Computed values

| Formula | Symmetry | Method | AFQMC cohesive energy [eV atom⁻¹] | Fraction of the cohesive energy due to electron correlation [%] |
|---|---|---|---|---|
| AlGaMgTe₄ | No. 82 | AFQMC on cohesion (with the RPA's size correction) | 3.17 | 42.1 |
| HgLi₂GeSe₄ | No. 121 | AFQMC on cohesion (with the RPA's size correction) | 3.047 | 42 |
| calcium cyanamide | No. 166 | AFQMC on cohesion (with the RPA's size correction) | 5.706 | 36 |
| Be₂Si₂AsP₃ | No. 5 | AFQMC on cohesion (with the RPA's size correction) | 4.19 | 40 |
| high-temperature monoclinic bismuth phosphate | - | AFQMC on cohesion (with the RPA's size correction) | 4.92 | 46.6 |
| Ca3PN | Pm-3m | AFQMC on cohesion (with the RPA's size correction) | 3.871 | 43 |
| hexagonal lithium phosphide | No. 194 | AFQMC on cohesion (with the RPA's size correction) | 2.92 | 39.3 |
| scheelite-type SrMoO4 | I41/a | AFQMC on cohesion (with the RPA's size correction) | 5.87 | 49 |